DFT results

ScMg2BTe (P4/mmm)
functional: r2SCAN+rVV10
theoretical density: 3.93 g/cm^3
ΔE vs. competing phases: 349 meV/atom
cohesive energy per atom: 3.74 eV per atom
D(E_F): 0.24 per eV per atom

LaPdGe (P63/mmc, hexagonal)
functional: r²SCAN
theoretical density: 7.60 g/cm^3
ΔE vs. competing phases: 25 meV/atom
cohesive energy per atom: 4.96 eV per atom
D(E_F): 0.99 per eV per atom